Calculated properties

H at a vacancy of Ru near Ru on Al's site in RuAl [Pm-3m] was studied in RPBE + defect scattering theory (remark: not checked against measurements; it's magnetic in only some functionals), where its residual resistivity in the dilute limit equals 13.8 μΩ cm per at.%.

Within PBEsol + defect scattering theory, P on Si's site near Si on Ti's site in TiSi [Pnma] (remark: not checked against measurements; only the initial slope, as a whole at.% may add far less) is found to have a residual resistivity in the dilute limit (averaged over directions) of 67.2 μΩ cm per at.%.

Within PBEsol + defect scattering theory, the (C_i + V_Al) complex in Al3Zr [I4/mmm] (vacancy on the 4e Al site, in a hole beside the vacant site, D023 structure) (remark: not checked against measurements) is found to have a residual resistivity in the dilute limit (averaged over directions) of 22.5 μΩ cm per at.%.

The (N_i + V_Ru) complex in Ru2Si [Pnma] (vacant Ru 4c position whose closest neighbor is Si, 2.45 Å away) was studied in r²SCAN + defect scattering theory (remark: not checked against measurements), where its residual resistivity in the dilute limit (averaged over directions) equals 51.3 μΩ cm per at.%, its residual resistivity in the dilute limit (along a) equals 66.0 μΩ cm per at.%, its residual resistivity in the dilute limit (along b) equals 31.2 μΩ cm per at.% and its residual resistivity in the dilute limit (along c) equals 56.7 μΩ cm per at.%.

Within PBEsol + defect scattering theory, one extra P atom in RhSi [Pnma] (on a Si site, having kicked out the Si atom) (remark: not checked against measurements; only the initial slope, as a whole at.% may add far less; less reliable, as a host atom has left its site; may depend on the cell's size; probably only metastable against splitting into two defects; may not be converged with the cell's size) is found to have a residual resistivity in the dilute limit (averaged over directions) of 210 μΩ cm per at.%.

Interstitial C next to a vacancy of Al in Al6Re [Cmcm] (vacancy on the 8f Al site) was studied in PBEsol + defect scattering theory (remark: not checked against measurements; only the initial slope, as a whole at.% may add far less), where its residual resistivity in the dilute limit (averaged over directions) equals 117 μΩ cm per at.%.

C at a vacancy of Al near Al on Ru's site in Ru2Al3 [I4/mmm] was studied in RPBE + defect scattering theory (remark: not checked against measurements), where its residual resistivity in the dilute limit (averaged over directions) equals 47.7 μΩ cm per at.%.

The rearranged defect that replaces one Al with C in PtAl2 [Fm-3m] was studied in LAK + defect scattering theory (remark: not checked against measurements; less reliable, as a host atom has left its site), where its residual resistivity in the dilute limit equals 14.9 μΩ cm per at.%.

Within PBEsol + defect scattering theory, the (W_i + V_Co) complex in CoSi2 [Fm-3m] (in a hole beside the vacant site) (remark: not checked against measurements) is found to have a residual resistivity in the dilute limit of 23.3 μΩ cm per at.%.

Within LAK + defect scattering theory, the (N_i + V_Al) complex in Os2Al3 [I4/mmm] (vacancy at the 2a Wyckoff position of Al) (remark: not checked against measurements; spin-orbit coupling would change it; only metastable, as the same atoms are lower as a pair) is found to have a residual resistivity in the dilute limit (averaged over directions) of 84.0 μΩ cm per at.%.

The (N_i + V_Al) complex in Al5W [P6_322] (vacancy on the 2b Al site, in a hole beside the vacant site) was studied in r²SCAN + defect scattering theory (remark: not checked against measurements; only the initial slope, as a whole at.% may add far less; probably only metastable against splitting into two defects), where its residual resistivity in the dilute limit (averaged over directions) equals 39.3 μΩ cm per at.%, its residual resistivity in the dilute limit (along a) equals 35.8 μΩ cm per at.% and its residual resistivity in the dilute limit (along c) equals 46.3 μΩ cm per at.%.